Computed values

When the gas-phase reaction NbF5(OMe2) → NbF5 + Me2O is calculated with a collision-limit estimate on r2SCAN-D4//PBE0-D3(BJ) (remark: not checked against measurements), the log10(k∞,max/s⁻¹) at 200 °C is 7.6, the log10(k∞,max/s⁻¹) at 300 °C is 9.4 and the log10(k∞,max/s⁻¹) at 400 °C is 10.5.
When oxygen displaced off-center from the rhodium lattice site in RhSi in #62 is calculated with LAK + defect scattering theory (remark: not checked against measurements; only the initial slope, as a whole at.% may add far less), the direction-averaged residual resistivity per atomic percent in the dilute limit is 163 μΩ cm per at.%.
When a Ga atom (bonded to 4 O at 1.77 to 1.89 Å) in InGaZnO₄ in the amorphous phase (pristine structure from quench run 8) is calculated with HSE06 on r2SCAN geometries (remark: such values missed their lab check; a learned potential made the glass), the C_Q(⁷¹Ga) is -28.9 MHz.
We ran HSE06 + Boltzmann transport with a constant mean free path on SrCu₂Sb₂ in #129 (geometry optimized at the r²SCAN level) (remark: the same calculation in r2SCAN missed its lab check; so anisotropic that a polycrystal's value can lie far from the mean) and found that its apparent carrier conc. n_Hall at 295 K (from magnitude of avg. RH) is 1.14 ×10²² cm⁻³ and its μH/λ at 295 K (mean free path λ in nm) is 2.81 cm² V⁻¹ s⁻¹.
When the gas-phase dissociative ionization e⁻ + Nb(NtBu)F3 → NbF3 + NtBu⁺ (rearranged) + 2 e⁻ is calculated with PBE0-D3(BJ)//ωB97X-D3(BJ) (remark: not checked against measurements; a ground state's spin is unsure), the minimum energy thermochemically required for the reaction at 0 K is 11.45 eV.
When polar orthorhombic (Pca21) ZrO2 with Sb on 18.8% of the cation sites and compensating vacancies on 4.69% of the O sites (stress-free, one quasi-random Zr26Sb6O61 cell) is calculated with DFT-PBEsol (remark: not checked against measurements), the direction-averaged optical permittivity is 5.85.
When HCl attack on an Al(OH)₂(H₂O)-SbH₂ cluster representing AlSb with Al–Sb bond rupture in aqueous medium (3 additional explicit water molecules, 1 M preassociated etchant, direct pathway without an adduct, not the lowest pathway found) is calculated with ωB97M-V/SMD//B3LYP-D4 (remark: this method missed its lab check; the metal has fewer neighbors than in many solids, so may react far more easily than its film; the metal may hold too few waters; ωB97M-V's barriers on metals are below measured ones), the effective activation Gibbs energy at 25 °C (maximum rise above the lowest preceding minimum, reactants included) is 58.8 kJ/mol.
When Co at the Σ13 (320)[001] symmetric tilt grain boundary in fcc Cu (substituting for Cu, 1.45 solute atoms per nm²) is calculated with LDA + Landauer transport (remark: the same calculation in r2SCAN missed its lab check on pure metals' clean boundaries; the solute hardly binds there; the solute's site lies off the boundary plane; the functionals differ widely on the added resistance; what a magnetic solute adds depends strongly on the functional; may not be converged), the impurity-induced excess boundary resistance (resistance × area) is 0.118 fΩ m², the AR is 0.233 fΩ m², the mean reflection coefficient for electrons is 21.3 % and the specific Landauer conductance (per unit area) is 0.9174 ×10¹⁵ S/m².
We ran ωB97M-V/C-PCM//B3LYP-D4 with no outer waters on the formation of [Ti(C₄H₅O₄)(OH)₃(H₂O)] from [Ti(OH)₄(H₂O)₂] and C₄H₆O₄ in aqueous solution with release of 2 H₂O (ligand, in any protonation state: succinate) (remark: not checked against measurements, and ωB97M-V/SMD's mean absolute error on binding constants is 8.1 log units) and found that its decadic logarithm of Keq at 25 °C is 6.0.
We ran PBEsol ΔSCF on r2SCAN+rVV10 geometries on a surface Rh atom (bonded to H and 9 Rh, and to C of the adsorbate; 0.1 Å above the adsorbate-free surface's top heavy atom) beside reacted AlMe2Cl (split into CH3AlCl (on Rh) and CH3 (on Rh)) on bare Rh(111) (coverage 1.01 per nm²) (remark: its lab check passed, but had no case like this; other products may be lower) and found that its Fermi-referenced Rh 3d5/2 XPS binding energy calibrated to a single measured peak is 307.06 eV and its Rh 3d5/2 chemical shift referenced to the substrate's own Rh 3d5/2 line is -0.16 eV.
We ran ωB97M-V//ωB97X-D3(BJ) on bond scission in a free C₂F₅ molecule to form CF₃ and CF₂ (parent molecule: pentafluoroethyl radical) (remark: not checked against measurements) and found that its bond dissociation energy (BDE) at 0 K is 2.38 eV.
When an extra Ga atom in amorphous SiO2 of ordinary density, built by bond switching (charge +1, Fermi level at mid-gap, mean over cells' lowest sites) is calculated with DFT (r2SCAN) (remark: not checked against measurements; the glass is a bond-switching model), the heat of solution relative to bulk Ga is 1.00 eV and the E_sol (ref. free Ga atom) is -1.84 eV.
We ran LC-ωPBE-D3(BJ)/SMD//B3LYP-D4 on the aqueous cleavage of the Si-Si bond of SiH(GeH3)2-SiH3 (a cluster model of SiGe) by HF (3 further explicit waters, etchant at 1 mol/L, direct path with no adduct) (remark: this method missed its lab check; the change with temperature is unreliable) and found that its log10(k_Eyring/s⁻¹) per bond at 80 °C with 1 mol/L etchant is -8.0.
When CH3Br adsorbed on Mo(321) is calculated with detailed balance with unit sticking on r2SCAN+rVV10//rev-vdW-DF2 (remark: the same calculation in rev-vdW-DF2 missed its lab check on binding energies), the log10 of the desorption rate constant in s⁻¹ at 200 °C is 3.0, the log10 of the desorption rate constant in s⁻¹ at 300 °C is 5.0 and the log10 of the desorption rate constant in s⁻¹ at 400 °C is 6.4.
We ran HSE06 on r2SCAN geometries on a Ga atom (bonded to 4 O; 3.60 Å from the defect) at an O vacancy holding one H (charge +1; as H on metal; the missing O was bonded to 1 In, 1 Ga and 1 Zn; nearest metals Ga at 1.6 Å, Zn at 2.0 Å, In at 2.4 Å, Zn at 3.5 Å and Zn at 3.7 Å) in amorphous In-Ga-Zn-O (In:Ga:Zn = 2:1:2) (remark: such values missed their lab check; a learned potential made the glass) and found that its C_Q(⁷¹Ga) is -7.6 MHz.
When the reaction Ga* + 3 F* + 3 Hacac(g) → Ga vacancy + Ga(acac)3(g) + 3 HF(g) at a top Ga atom (originally bonded to 3 F and 2 O) on fluorinated β-Ga₂O₃(010), θ(F) = 11.6 nm⁻² (simulation cell with a 1.37 nm² cross-section parallel to the surface) is calculated with r2SCAN+rVV10 (remark: this method missed its lab check on which materials etch; the surface is metastable, as it has a lower form), the energy change of the overall reaction per etched atom is 3.69 eV.